First-principles data

With r2SCAN, we obtain for Sr₄Sb₂O (I4mm) (+2% strain along [001], no Poisson relaxation) a static relative permittivity of 18.9.
Calculations on RbKAgSb (Ama2) with r2SCAN yield a static relative permittivity of 10.7.
Calculations on SnGe₂SiO₈ (P-4) with r2SCAN yield a static relative permittivity of 5.4.
With r2SCAN, we obtain for Cs2PbGeBr6 (R-3) (at 3 GPa) (remark: doubtful) a static relative permittivity of 25.9.
With PBEsol, we obtain for PbCaAg₂Cl₆ (R3) a static relative permittivity of 11.3.
With r2SCAN+D3(BJ)-ATM, we obtain for Ga₂Li₂S₃Se (C2) a static relative permittivity of 7.5.
With PBEsol, we obtain for Hg₂BeMgS₄ (I-42m) (remark: doubtful) a static relative permittivity of 13.2.
Calculations on SnBaNa₂Cl₆ (R3) with PBEsol yield a static relative permittivity of 10.0.